Calculated properties

bare θ-TaN(0001), ending in Ta, C atom (in C4H12NSi; bonded to 3 H and Si, and to Ta of the surface) of reacted SiMe2(NMe2)2 (split into C4H12NSi (on Ta) and C2H6N (on Ta)), coverage 1.12 per nm²; r²SCAN ΔSCF on r²SCAN+rVV10 geometries (remark: not checked against measurements; the surface is metastable, as it has a lower form; other products may be lower); EB(C 1s) + Φ(adsorbate-free surface) − EB(C 1s, C bonded to 3 H and Si in SiMe2(NMe2)2 gas) -0.67 eV; initial-state part of the C 1s shift (relative to C bonded to 3 H and Si in gaseous SiMe2(NMe2)2, after adding the adsorbate-free surface's work function) 2.23 eV; final-state (screening) part of the C 1s shift (relative to C bonded to 3 H and Si in gaseous SiMe2(NMe2)2, after adding the adsorbate-free surface's work function) -2.90 eV
Rh(CH2CHCH2)(CH2CHCH) on Al/Rh-terminated RhAl(110) at an initial Al adatom coverage of 11.9 × 10¹⁴ cm⁻², 1.01 nm² of surface per periodic cell; r²SCAN+rVV10//rev-vdW-DF2 (remark: the same calculation in rev-vdW-DF2 missed its lab check on clean surfaces); formation energy, ΔE_form, using solid Rh, CH4 gas and H2 gas as references 5.23 eV; adsorption energy relative to that on the clean surface (positive = destabilized) -0.27 eV
aqueous reaction [Ca(C6H5O2)(H2O)5]+ + H2O ⇄ [Ca(C6H4O2)(H2O)6] + H+, ligand, in any protonation state: catecholate; ωB97M-V/SMD//B3LYP-D4 with no outer waters and a literature proton hydration energy (remark: this method missed its lab check; the method's mean absolute error on like measurements is 4.1 log units); pKa value at 25 °C 13.2; standard reaction Gibbs energy at 25 °C 75.3 kJ/mol
first intermediate in the aqueous cleavage of the Si-O bond of Si(OH)F2-OH by water (helped by H3PO4), 3 further explicit waters, etchant at 1 mol/L, associative path; at this point: adduct; B3LYP-D4/C-PCM; Si(central)–O(leaving) bond length 1.658 Å